Simulation summary

With r²SCAN+rVV10 on rescaled r²SCAN geometries, we obtain for the bound Ar–vacancy pair, with the vacancy on the Si site, in ruthenium monosilicide (Pm-3m) (remark: not checked against measurements; the small cell strains the interstitial, raising its energy) a log₁₀(N_vac/N_host) for a trapped Ar fraction of 0.5 at T = 100 °C of -87.2, a log₁₀(N_vac/N_host) for a trapped Ar fraction of 0.5 at T = 400 °C of -47.9 and a log₁₀(N_vac/N_host) for a trapped Ar fraction of 0.5 at T = 800 °C of -29.6.

Calculations on Ar at a vacancy trap site in platinum (Fm-3m) with r²SCAN+rVV10 on rescaled r²SCAN geometries (remark: not checked against measurements; run without spin, though r2SCAN would give the crystal moments; the small cell strains the interstitial, raising its energy) yield a log₁₀(N_vac/N_host) for a trapped Ar fraction of 0.5 at T = 100 °C of -76.9, a log₁₀(N_vac/N_host) for a trapped Ar fraction of 0.5 at T = 400 °C of -42.2 and a log₁₀(N_vac/N_host) for a trapped Ar fraction of 0.5 at T = 800 °C of -26.2.

With r2SCAN, we obtain for the bound Ar–vacancy pair, with the vacancy on the Ir site, in IrAl (Pm-3m) (remark: not checked against measurements; the real crystal is probably full of vacancies, unlike this ideal one; the small cell strains the interstitial, raising its energy) a log₁₀(N_vac/N_host) for a trapped Ar fraction of 0.5 at T = 100 °C of -93.9, a log₁₀(N_vac/N_host) for a trapped Ar fraction of 0.5 at T = 400 °C of -52.0 and a log₁₀(N_vac/N_host) for a trapped Ar fraction of 0.5 at T = 800 °C of -32.5.

Calculations on the bound Ar–vacancy pair, with the vacancy on the Al site, in Mo3Al (Pm-3n) with r²SCAN+rVV10 on rescaled r²SCAN geometries (remark: not checked against measurements) yield a log₁₀(N_vac/N_host) for a trapped Ar fraction of 0.5 at T = 100 °C of -86.9, a log₁₀(N_vac/N_host) for a trapped Ar fraction of 0.5 at T = 400 °C of -48.8 and a log₁₀(N_vac/N_host) for a trapped Ar fraction of 0.5 at T = 800 °C of -31.2.